[r²SCAN+rVV10] Cs3Ge2Cl9 (space group P3m1): electron mass (in the ab plane) = 2.3 m_e, electron mass (along c) = 0.84 m_e
[r²SCAN+rVV10] NpU2Rb3S6 (space group C2/m): electrons per atom (filled shells, Rb 4p) = 6.0, band centre from the Fermi level (filled shells, Rb 4p) = -12.51 eV, electrons per atom (filled shells, U 6d) = 2.0, electrons per atom (filled shells, U 5f) = 3.1, band centre from the Fermi level (filled shells, U 5f) = -0.56 eV, electrons per atom (filled shells, Np 6d) = 2.0
[r2SCAN] BiSrO3 (space group R-3): reflectance (450 nm) = 16 %, reflectance (550 nm) = 16 %, reflectance (633 nm) = 12 %, reflectance (650 nm) = 12 %
[r²SCAN+rVV10] Au2BaSiSe4 (space group I222): gap slope with pressure = -165 meV/GPa, calculated gap slope with log volume = 5.46 eV, calculated least direct gap slope with log volume = 5.75 eV, hydrostatic bulk modulus = 33.0 GPa
[r2SCAN] Pd5Rh4Si4 (space group I4/m): field gradient Vzz (Rh) = 1.81 ×10²¹ V/m², field gradient's asymmetry (Rh) = 0.82, field gradient Vzz (Si) = 3.06 ×10²¹ V/m², field gradient's asymmetry (Si) = 0.46
[r2SCAN] CuBaNa2F8 (space group P-1): mean Bader basin volume (Na) = 7.9 Å³, mean Bader basin volume (Ba) = 22.8 Å³, mean Bader basin volume (Cu) = 7.0 Å³, mean Bader basin volume (F) = 13.7 Å³
[r²SCAN+rVV10] W3Te4 (space group R-3): electrons per atom (filled shells, W 5d) = 5.1, band centre from the Fermi level (filled shells, W 5d) = -2.47 eV, electrons per atom (filled shells, Te 5s) = 1.8, band centre from the Fermi level (filled shells, Te 5s) = -11.39 eV, electrons per atom (filled shells, Te 5p) = 4.2, band centre from the Fermi level (filled shells, Te 5p) = -3.06 eV
[r2SCAN] Rh3Y2Ge (space group P63/mmc): quadrupole coupling size (Ge) = 22.1 MHz, highest NQR line (Ge) = 3.68 MHz
[r²SCAN+rVV10] C2H20CdN6O12S2 (space group P-1): mean electron mass = 0.74 electron masses
[r2SCAN] Ni3Mn2La (space group P6/mmm): quadrupole coupling size (Mn) = 36.2 MHz, highest NQR line (Mn) = 10.9 MHz, field gradient Vzz (Ni) = -1.42 ×10²¹ V/m², field gradient's asymmetry (Ni) = 0.33, quadrupole coupling size (Ni) = 5.57 MHz, highest NQR line (Ni) = 2.83 MHz
[r2SCAN] TmEr3Li4S8 (space group R-3m): mean electron mass = 0.50 electron masses
[r2SCAN] IrRhNiNb (space group Pmmm): volume = 13.9 Å³ per atom
[r²SCAN+rVV10] RbTlSe2H2 (space group I4/m): band centre from the valence band top (filled shells, H 1s) = -4.49 eV, electrons per atom (filled shells, Se 4p) = 4.7, band centre from the valence band top (filled shells, Se 4p) = -1.74 eV
[r²SCAN+rVV10] PdRb2Te2 (space group Immm): mean Bader basin volume (Rb) = 29.5 Å³, mean Bader basin volume (Pd) = 25.7 Å³, mean Bader basin volume (Te) = 44.1 Å³
[r2SCAN] YTlP2S6 (space group P21): elastic constant (C46) = 1.0 GPa
[r2SCAN] CuPdSr6 (space group R-3): site moments (Cu) = 0.03 μB